Simulation summary

## PtZn2Ga [P63/mmc]
r2SCAN results
energy of formation: -0.46 eV per atom

## Ga5InN6 [Pmm2, #25]
r2SCAN results
density: 6.280 g/cm³
mean distance to the nearest neighbour: 1.965 Å
lattice constant a: 3.236 Å
lattice constant b: 9.760 Å
lattice constant c: 4.584 Å
mean distance from the In site to its 4 nearest neighbours: 2.130 Å